Computed values

| Compound | Space group | System | experiment | Theory | Remark | Result |
|---|---|---|---|---|---|---|
| ZnBaGe | P6$_3$/mmc | V$_{\mathrm{Zn}}$ (q = 0), Zn-rich | - | DFT-r2SCAN | - | E$_f$ (unrelaxed) 1.51 eV |
| Cu$_2$Ba$_2$P$_2$Te$_2$O$_{13}$ | C2/c | V$_{\mathrm{Ba}}$ (q = 0), Ba-rich | - | DFT-r2SCAN | - | defect formation enthalpy ΔH$_f$ 10.0 eV |
| Ni$_2$LaAsN (100) | Cmcm | Ni2LaAsN termination above Ni2LaAsN | - | DFT-r2SCAN | - | E$_{surf}$ 1.4 J/m² |
| BaMg3SiN4 | I41/a | - | BaMg3SiN4 (P-1): band gap = 4.0 eV (approximate) | DFT-r2SCAN | - | theoretical minimum vertical gap between the valence and conduction bands 3.01 eV |
| Bi$_2$Se$_3$O$_9$ | P2$_1$/c | V$_{\mathrm{O}}$, site 4e at 0.06 0.05 0.43, in the growth that favours it most | - | r²SCAN with HSE06 band edges | further charges may be stable | defect formation energy with E$_F$ halfway between the VBM and CBM 1.07 eV |
| Ga$_3$Co$_2$Mn (100) | P4/mmm | half a plane of MnCo$_2$ termination above 3 Ga | - | DFT-r2SCAN | - | atom-projected moment m of the Mn atoms closest to the surface 3.87 μB; atom-projected moment m of the Co atoms closest to the surface 1.69 μB |
| AuKS$_5$ | Ibam | H$_{\mathrm{i}}$ | - | DD-RSH-CAM | - | charge-state transition level (0/+1) referenced to the VBM 1.41 eV; charge-state transition level (0/+1) under the CBM 1.87 eV; charge-state transition level (-1/0) referenced to the VBM 1.76 eV; charge-state transition level (-1/0) under the CBM 1.52 eV |
| SrGeTeO$_6$ | P312 | F$_{\mathrm{O}}$ | - | r²SCAN with HSE06 band edges | - | charge-state transition level (0/+1) referenced to the VBM 3.88 eV; charge-state transition level (0/+1) under the CBM 1.25 eV; charge-state transition level (-1/0) referenced to the VBM 3.89 eV; charge-state transition level (-1/0) under the CBM 1.24 eV |